As measured, CdTe (F-43m) has a defect level above the valence band of 108 meV (for Ag, acceptor) and a defect level above the valence band of 0.107 eV (for Ag, acceptor, substitutional on Cd site). At the DD-RSH-CAM level, Cd-site Ag in zinc blende CdTe (remark: spin-orbit coupling matters here, and is left out; may be too deep; less sure for a partly filled d or f shell; this method missed its lab check) shows a trap level Et − Ev (0/-) of 0.34 eV and a trap depth Ec − Et (0/-) of 1.62 eV.

At the r²SCAN level, a hydroxyl's O at interstitial H (charge -1; with two electrons trapped on metals) in In-Ga-Zn oxide (amorphous, 1:4:1 metal atomic ratio) (remark: such values missed their lab check; a learned potential made the glass; some sites may ionize in a larger cell; some sites aren't minima in HSE06; most sites include a lasting rearrangement of the glass; most sites are probably less stable than at charge +1) shows a ¹⁷O C_Q magnitude (mean of the 4 sites with 1 In and 2 Ga neighbors) of 5.38 MHz and a ¹⁷O quadrupole coupling constant magnitude C_Q averaged over the 4 sites where the ¹⁷O bonds to 1 In, 1 Ga and 1 Zn of 5.69 MHz.

According to r²SCAN, P_Sc at the CSL interface between Al3Sc(111) and wurtzite AlN(000-1) with N termination of the AlN (solute on the most compressed Sc site, one per 1.16 nm², 4:13 cell match, 13.9° rotation, AlN strain 3.2% and 3.2%) (remark: not checked against measurements; an idealized interface, with no sites tried inside the AlN; the solute relaxes over 1 Å off that site) has an E_seg relative to a substitutional site in bulk Al3Sc (negative if bound) of -1.14 eV.

At the harmonic transition-state theory on rev-vdW-DF2 level, SiH4* dissociation into SiH3* and H* on Si-terminated TaSi2(10-12) with 6.5 preadsorbed I atoms per nm² (lateral cell area: 1.53 nm²) (remark: this method missed its lab check on clean surfaces' barriers; the surface itself rearranges; the layer rearranges into a higher form than its reference, and a lower one may exist; an adsorbed state may be short-lived; the barrier may be far too high, as the path may not begin at the reactant's lowest pose; the search may have missed a lower arrangement of the layer; getting through the layer probably has a higher barrier) shows a log10 of the reverse rate constant in s⁻¹ at 300 °C, per site at unit coverages of 10.1.

At the r²SCAN on r²SCAN+rVV10 geometries level, an O atom (in C12H10Co2O6; bonded to C, and to Zr of the surface; O-C 1.24 Å, O-surface Zr 2.22 Å) of reacted dicobalt hexacarbonyl tert-butylacetylene (rearranged) on bare monoclinic ZrO2(-111) (coverage 0.75 per nm²) (remark: other products may be lower) shows a Bader charge on O in the ground state of -1.24 e, a q_Bader(O) with the core hole (hole charge included) of -0.77 e and a Bader electrons gained by the adsorbate upon core-hole creation (overestimates the charge transfer) of 0.17.

At the r²SCAN ΔSCF on r²SCAN+rVV10 geometries level, a surface N atom (bonded to 3 Ti, and to Ti of the adsorbate; level with the adsorbate-free surface's top heavy atom) beside the adsorbed product of the step N-H* + TiI4 → N-TiI3* + HI on fully NH-covered TiN(111), with NH on the N sites that continue the bulk lattice (surface coverage 1.08 nm⁻²) (remark: its lab check passed, but had no case like this; an idealized termination; the product may have lower forms) shows a N 1s core-level binding energy (CLBE, Fermi-level reference, aligned to one measured peak) of 396.14 eV, a N 1s binding energy shift relative to the substrate peak of -1.07 eV, a N 1s core-level shift excluding final-state screening, relative to the same line of the substrate of -1.00 eV and a N 1s XPS shift due to final-state effects, measured from the substrate's own peak of -0.07 eV.

According to GGA-PBEsol, the band of the antisymmetric Si-H stretch of SiH3 bonded to Ge (2 modes per cell) at the reacting site after the step SiH3CH3(g) → SiH3* + CH3* (at the two atoms of one dimer (bare Si and bare Ge)) on (2×1) Si(001) with H termination everywhere else (A_cell = 2.4 nm²) (remark: not checked against measurements; the product may have lower forms) has a surface-normal component of the infrared intensity per cell of 3.9 km/mol.

According to ωB97M-V/SMD//B3LYP-D4, the aqueous cleavage of the In-N bond of InCl2(H2O)-NHIn(OH)2(H2O) (a cluster model of InN) by water (3 further explicit waters, in pure water, hydrolysis) (remark: this method missed its lab check; includes the metal's uptake of water; the metal may hold too few waters; forms with a further bridge, which can be much lower, were left out) has an electronic energy of the reactant complex relative to the isolated reactants of -92.1 kJ/mol, an electronic energy of the transition state relative to the separated reactants (In-N breaks and 2 H transfers) of -18.8 kJ/mol and an electronic energy of the product complex relative to the isolated reactants of -102.5 kJ/mol.

According to rev-vdW-DF2, Sn in place of one Ti atom 3.1 Å below the Si/Ti-terminated TiSi(210) surface (axes b < c < a) (remark: this method missed its lab check on pure metals) has a substitution energy referenced to solid α-Sn and solid Ti of 3.84 eV and a segregation energy relative to the equivalent site 5.1 Å below the surface (negative if this site is favored) of -0.72 eV.

According to HSE06 ΔSCF on r²SCAN+rVV10 geometries, a surface As atom (bonded to 3 Ga, and to Si of the adsorbate; 0.3 Å below the adsorbate-free surface's top heavy atom) beside the adsorbed product of the step Si2Cl6 → SiCl3* + SiCl3* (SiCl3 = trichlorosilyl) on clean (110)-oriented GaAs surface (surface coverage 0.74 nm⁻²) (remark: its lab check passed, but had no case like this; its calibration, in a metal, may not carry over; the product may have lower forms) has a BE(As 3d5/2) relative to E_vac of the surface prior to adsorption (single-line experimental calibration) of 46.50 eV.

At the r²SCAN level, InGaZnO4 (space group R3m) doped with 1.4×10²¹ cm⁻³ B on 11.1% of the Ga sites (Ga/Zn layer-ordered crystal, periodic neutral dopants on Cs sites, pristine r2SCAN cell, no SOC) (remark: not checked against measurements; another form is close in energy, and other methods may prefer it) shows a scattering potential of the dopant for conduction electrons (product of cell volume and r.m.s. matrix element, wave vector change 0.73 Å⁻¹, 1.51 eV from the band edge) of 48 eV Å³.

According to r²SCAN+rVV10, a C atom (in C4H10AlO; bonded to 3 H and C; one of 2 alike) of the adsorbed product of the step N-H* + AlMe2(OiPr) → N-AlMe(OiPr)* + CH4 on α-cristobalite SiO2(101) surface with 4.9 NH2 groups per nm² (surface coverage 0.61 nm⁻²) (remark: one of several forms of this termination; the surface is metastable, as it has a lower form; the product may have lower forms) has a C-H bond distance of 1.09 Å, an interatomic distance between bonded C atoms of 1.52 Å and a height along the surface normal, measured from the adsorbate-free slab's topmost heavy atom of 1.5 Å.